[r²SCAN] SrMg2CoGa in P4/mmm: N_4d(EF) of Sr in states/(eV·Sr atom) = 0.80, N_3d(EF) of Co in states/(eV·Co atom) = 0.46, N_4s(EF) of Ga in states/(eV·Ga atom) = 0.013, N_4p(EF) of Ga in states/(eV·Ga atom) = 0.21
[r²SCAN] Hf6Co16Ge7 in Fm-3m: G-modulus = 108 GPa, Young's modulus E = 271 GPa, Poisson's ratio (μ) = 0.26, ρ = 11 g/cm3, modulus of hydrostatic compression = 187 GPa, elastic anisotropy index Aᵁ = 0.00